Computed values

* pristine Ti(0001), ordered monolayer of the thiol C18H38S (R-SH → RS* + ½ H2, R = octadecyl), packing density 4.49 molecules/nm², 1 per supercell: rev-vdW-DF2 (remark: this kind of calculation missed its lab check; r2SCAN+rVV10's magnetism here may be an artefact; without spin, though the layer may be magnetic) monolayer thickness (top atom of the uncoated surface to top atom of the molecules, excluding H) 19.8 angstrom
* Cr/o-Hf0.5Zr0.5O2/Cr stack in short circuit ((001)-oriented Pca2_1 film, (110)-oriented metal), 8 cation planes thick, ordered alloy, bcc Cr strained to fit the film, abrupt single-domain model, polarization counted from cubic fluorite, polarized from bottom to top, with one O moved from the film's outermost layer into the electrode at the bottom interface, one per 79 Å², neutral cell, planes counted from the interface that the polarization points away from: r²SCAN+rVV10 (remark: not checked against measurements; the electrode is strained by up to 5.4%) mean net Bader charge on the cations of cation layer 7 2.67 e, mean net Bader charge on the cations of cation layer 8 2.27 e
* amorphous oxide with a metal composition of In:Ga:Zn = 1:4:1, In atom (with a share of the trapped electrons; neighbours O at 2.20, 2.22, 2.26, 2.30 and 2.43 Å; nearest metal Ga at 2.76 Å; 2.92 Å from the defect) at interstitial H (charge -1; as a hydroxyl; nearest metals Ga at 2.4 Å, Zn at 2.4 Å, Ga at 2.5 Å, Ga at 2.5 Å and In at 2.8 Å): DFT-r2SCAN (remark: such values missed their lab check, which had only other elements; a learned potential made the glass; metals trap two of the electrons, and in HSE06 such forms are almost never as stable as charge +1) C_Q(¹¹⁵In) -238 MHz, ηQ 0.52
* O_i in a-In-Ga-Zn-O (In:Ga:Zn = 3:1:2), site whose q = 0 relaxed structure is a peroxide, cation distances 1.93 Å (Zn) and 2.44 Å (In) for one O, 2.27, 2.31 and 2.32 Å (all In) for the other: HSE06 (relaxed in HSE06) (remark: a learned potential made the glass; not checked against measurements, and a related check on crystals missed; one site in one model; includes a lasting rearrangement of the glass; a lower form of another sort isn't counted) acceptor level (-/0) below Ec 0.64 eV, double acceptor level (2-/-) below Ec 1.56 eV, acceptor level (-/0) above Ev 1.73 eV, double acceptor level (2-/-) above Ev 0.80 eV
* bare wurtzite ZnO(10-10), ordered monolayer of the carboxylic acid C12H24O3 (R-COOH → RCOO* + H*, R = 11-hydroxyundecyl, H* on a surface anion), packing density 3.98 molecules/nm², 2 per supercell: rev-vdW-DF2 number of tail bonds in the gauche conformation 0 per cell, mean molecule–substrate bond count 2 per molecule, mean bonding distance between oxygen in the molecule and zinc in the surface 2.10 angstrom
* non-crystalline Ga-Zn oxide of metal composition Ga:Zn = 1:2, O atom (bonded to 4 Zn at 1.96 to 2.00 Å), melt-quench model no. 4, without defects: HSE06 on r²SCAN geometries (remark: such values missed their lab check; a learned potential made the glass) ¹⁷O quadrupolar coupling constant C_Q 2.22 MHz
* single Fe adatom at a close-packed step of Ta(110): transition-state theory on RPBE with PBEsol's prefactor (remark: the same calculation in r2SCAN+rVV10 missed its lab check on barriers; the prefactor is assumed, and may be tenfold off) push-out rate per path for descending the step at 25 °C 230 s⁻¹, push-out rate per path for descending the step at 100 °C 24000 s⁻¹, push-out rate per path for descending the step at 250 °C 4.9e+06 s⁻¹, push-out rate per path for descending the step at 400 °C 9.2e+07 s⁻¹
* single copper adatom on two pseudomorphic layers of Zn on Cu(100): r²SCAN+rVV10 (remark: this method missed its lab check on metal adatoms; a lower site may have been missed; the adatom is metastable, as it's lower once it enters or rearranges the surface; the adatom is partly embedded, or the surface buckles under it; the added element's arrangement is assumed) energy change on adsorbing an isolated atom on the surface (negative if bound) -3.549 eV
* Al,P-codoped polar orthorhombic Hf0.5Zr0.5O2 (Pca2₁) with 3.12% Al and 3.12% P on the cation sites, 0 GPa, Hf15Zr15AlPO64 quasirandom supercell, single configuration, single domain, 1-axis on the long axis, 3-axis on the polarization vector as defined from cubic fluorite: r²SCAN+rVV10 (remark: not checked against measurements) film piezoelectric modulus d33,f under substrate clamping, along c -3.77 pm/V
* amorphous oxide with a metal composition of In:Ga:Zn = 2:1:3, O atom (bonded to 2 In, 1 Ga and 1 Zn; 2.76 Å from the defect) at an O vacancy (charge 0; the missing O was bonded to 2 In and 2 Zn; nearest metals In at 1.6 Å, Zn at 1.8 Å, In at 2.3 Å, Zn at 2.5 Å and Zn at 3.4 Å): DFT-r2SCAN (remark: not checked against measurements; a learned potential made the glass; with the core hole its sign may differ) initial-state O 1s binding energy relative to the average for oxygen in the defect-free film 0.17 eV, O 1s binding energy shift in the initial-state approximation, relative to the same atom without the defect 0.18 eV
* gaseous Et2S, name: diethyl sulfide: binary-encounter-Bethe (BEB) theory on G0W0 levels//ωB97X-D3(BJ) (remark: not checked against measurements) total cross section for ionization by electron impact at 70 eV 16.2 Å², total cross section for ionization by electron impact at 100 eV 15.5 Å², total cross section for ionization by electron impact at 200 eV 12.0 Å², total cross section for ionization by electron impact at 500 eV 6.87 Å², total cross section for ionization by electron impact at 1000 eV 4.13 Å²
* 4H-SiC in P63mc, P on Si's site next to Ti on Si's site, 4H polytype, charge 0, spin 1/2, on the quasi-cubic site of Si and the quasi-cubic site of Si, about C1 symmetry, nucleus: Si with 4 C at 1.87 to 1.90 Å, 3.03 Å from the atom with the most spin: DFT-HSE06 integrated spin magnetization in the atom's Voronoi volume 0.011 electrons, s-projected spin magnetization within the atom's PAW sphere 0.002 electrons, p-projected spin magnetization within the atom's PAW sphere 0.001 electrons, integrated d spin density inside the atomic PAW sphere 0.002 electrons
* amorphous oxide with a metal composition of In:Ga:Zn = 10:1:1, O atom (neighbours Ga at 1.87 Å (which has 4 O), Zn at 2.07 Å (5 O), In at 2.18 Å (5 O), In at 2.18 Å (6 O)), defect-free quenched configuration #5, spectral broadening 1 eV, measured ZnO peak used as the energy calibration standard: r²SCAN with a full core hole (remark: not checked against measurements; a learned potential made the glass) O K-edge σ_abs at peak 1 of 3 1.16 Mb, σ_peak (O K-edge, 2nd of 3 peaks) 0.39 Mb, oxygen K-edge X-ray absorption cross section at peak 3 of 3 0.41 Mb
* A-type La2O3, point defect Co_La, charge -2, spin 1, about C1 symmetry, nucleus: La with 7 O at 2.33 to 2.99 Å, 3.43 Å from the atom with the most spin, mean of 2 alike: DD-PBE0 on HSE06 geometries integrated spin magnetization in the atom's Voronoi volume -0.005 electrons
* thermal ALD of CuAl2 on Al/Cu-terminated θ-CuAl2(101) from [Cu(Me-amd)]2, then Al(CH3CH(CH2)CH3)3, doses: 10 Pa for 2 s then 100 Pa for 10 s, with 5 s purges, Me-amd: N,N'-dimethylacetamidinate: a mean-field microkinetic model on RPBE//rev-vdW-DF2 (worse than guessing on published processes) (remark: this model missed its lab check; growth from the precursor alone may be false; the precursor already loosens a ligand as it lands; the model has no sink for the precursor's carbon, so any that stays limits growth; saturation is unsure, as dense layers rebuild the surface; unlimited, CVD-like growth from an endless supply of gas, off the film's composition, with solid C favoured; not yet steady) net areal density of Al atoms added per cycle at 300 °C 0.00 atoms/nm², net areal density of Cu atoms added per cycle at 300 °C 2.8 atoms/nm²
* TaC in Fm-3m, point defect Fe_C, element-rich limits at μi = μi(pure element) or where a vacancy formation energy reaches zero, other compounds neglected: DFT-r2SCAN (remark: not checked against measurements) defect formation energy of dissolved Fe, Ta-rich chemical potentials, bulk Fe reference 3.79 eV, defect formation energy of dissolved Fe, C-rich chemical potentials, bulk Fe reference 4.42 eV